Formula	Symmetry	System	Method	Remark	Result
4H-SiC	-	Mo atom occupying a Si lattice site (Mo_Si), 4H polytype, charge 0, spin 1, on the quasi-cubic site of Si, about C3v symmetry, nucleus: C with 4 Si at 1.87 to 1.90 Å, 4.76 Å from the atom with the most spin, mean of 6 alike	r2SCAN on HSE06 geometries	in a test radical the isotropic part was over 25% off the all-electron value	isotropic ¹³C hyperfine coupling a 1.53 MHz; axial ¹³C hyperfine coupling b (A∥ = a + 2b) 0.19 MHz
Ti2CN	I4_1/amd, #141	vacancy-mediated Ni diffusion, ordered-alloy cell, substitutional defect at Ti as a complex with a Ti monovacancy	PBEsol on r2SCAN geometries	not checked against measurements; activation energies built on it missed their lab check	migration barrier (along [010]) 3.41 eV; upper bound on the migration barrier (in all three dimensions) 3.41 eV; top of the highest hop in which the guest moves (above the lowest guest-vacancy pair) 1.13 eV
hydrated F⁻ and NH4⁺ cleaving the Ge-Ge bond of GeH(GeH3)(OH)-GeH3, a cluster model of Ge	-	3 extra explicit H2O, [preassociated etchant] = 1 M, direct route, no adduct	PBE0-D3(BJ)/SMD//B3LYP-D4	this method missed its lab check; no saddle was found, so a constrained structure stands in for it	Gibbs energy of the second transition state relative to the separated reactants (Ge-O forms, 25 °C) 120.1 kJ/mol
clean (0001) surface of ruthenium	-	surface Ru atom (bonded to 9 Ru, and to N of the adsorbate; 0.1 Å above the adsorbate-free surface's top heavy atom) beside intact adsorbed (3-aminopropyl)triethoxysilane, adsorption density 0.63 nm⁻²	PBEsol ΔSCF on r2SCAN+rVV10 geometries	its lab check passed, but had no case like this	core-level Ru 3d5/2 binding energy (from the Fermi level, calibrated to one measured line) 279.84 eV; core-level Ru 3d5/2 binding-energy shift (relative to the substrate's own line) -0.16 eV
Ta(CH3O)5(NH2) adsorbed on N-terminated ε-TaN(10-11)	-	-	RPBE//rev-vdW-DF2	the same calculation in rev-vdW-DF2 missed its lab check; some starts fell apart, so it may be short-lived	formation energy (against Ta(s), CH4(g), H2O(g), NH3(g) and H2(g)) 2.09 eV
T-phase (P42/nmc) ZrO2 (101) film with 6 layers of metal ions and vacuum on both sides	-	3.6 × 3.6 × 5.2 Å cell setting, bare surfaces, 2 Zr replaced by In in the 2nd cation layer and 1 O removed from the slab per 45 Å² cell	one-shot HSE06 on r2SCAN+rVV10 orbitals and geometries	the same calculation in r2SCAN+rVV10 missed its lab check; the doped film is only metastable with the dopants in the middle; includes a rearrangement of a face with the dopants in the middle	segregation energy from the film's middle (negative if favorable) -0.423 eV per In
amorphous-phase InGaZnO4	-	In atom (bonded to 5 O; 3.83 Å from the defect) at an O vacancy holding two H (charge 0; as one H on metal and a hydroxyl; the missing O was bonded to 3 In; nearest metals In at 2.0 Å, In at 2.2 Å, In at 2.3 Å, Zn at 3.0 Å and In at 3.2 Å)	r2SCAN meta-GGA	such values missed their lab check, which had only other elements; a learned potential made the glass; includes a lasting rearrangement of the glass	quadrupole coupling C_Q of ¹¹⁵In 339 MHz; field-gradient asymmetry η 0.57
H/Ge(100)-(2×1) with H-Ge-Ge-H dimers	-	etch step (*Ge)2(*GeH)Ge(NH2) + HCl(g) → (*Ge)2GeCl(NH2) + *GeH2 (HCl breaking the Ge-Ge dimer bond), A_cell = 1.28 nm²	HSE06-D3(BJ)//r2SCAN+rVV10 with a ωB97M-V cluster correction	r2SCAN+rVV10 missed its lab check on barriers; a higher saddle may lie on the way; a proton is already shared or passed in the adsorbed state	activation barrier (from the adsorbed state) 1.99 eV